Calculated properties

compound  symmetry  system  functional  remark  result
Ti5Si3  P63/mcm  dissolved Fe, rich limits set by the pure elements or spontaneous vacancies, ignoring other compounds  PBEsol on r2SCAN geometries  not checked against measurements  equilibrium activation energy for diffusion by the interstitial mechanism, relative to its most stable site (Ti-rich limit) 1.01 eV; equilibrium activation energy for diffusion by the interstitial mechanism, relative to its most stable site (Si-rich limit) 1.88 eV
monoclinic Ga₂O₃  -  Sr-on-Ga substitution, on the 4i site with 6 O neighbours at a mean 2.00 Å  HSE06  -  off-center displacement of Sr (charge state +1) 0.34 Å
cubic Al₂Pt  Fm-3m  vanadium-on-Al substitution, rich limits set by the pure elements or spontaneous vacancies, ignoring other compounds  RPBE on r2SCAN geometries  not checked against measurements  heat of solution of bulk vanadium at the Pt-rich limit 0.12 eV; heat of solution of bulk vanadium at the Al-rich limit 1.44 eV
Mn_6 on O-terminated TiN(111), O filling every site of the next N layer  -  lowest form found, unreacted with the surface  RPBE  the same calculation in r2SCAN+rVV10 missed its lab check; a larger cell may hold a lower, longer shape; an idealized termination  average adatom–adatom binding energy per atom of the cluster, isolated-adatom reference (positive = attractive) -0.10 eV; binding energy of one atom to the rest of the adsorbed cluster, relative to an isolated adatom (positive if bound) -0.06 eV; average energy per atom needed to remove all atoms of the cluster from the surface to vacuum as free atoms 1.97 eV; E_frag (4 + 2 atoms, fragments adsorbed) 0.27 eV; E_frag (3 + 3 atoms, fragments adsorbed) 0.02 eV